tantalum silicide (Ta3Si) in Pm-3m, No. 221 by LDA → volume per atom 16.1 Å³ per atom